Simulation summary

We ran MS-PBEl on the point defect Ag(Zr) in Ruddlesden-Popper Ba2ZrO4 [I4/mmm] (1 of 5 replaced) (remark: doubtful: it includes the strain energy of another functional's geometry) and found that its substitution energy E_sub is 11.2 eV.